First-principles data

At the r2SCAN level, Dy2MgSi2 [P4/mbm] (remark: 4f moments left out) shows a magnetic moment per atom of 0.00 Bohr magnetons per atom.

According to PBEsol, harmonic, Ag$_{2}$BaS$_{2}$ [P-3m1, trigonal] (element: Ba) has a PBEsol rms displacement of Ba along one axis at 298 K of 0.100 Å.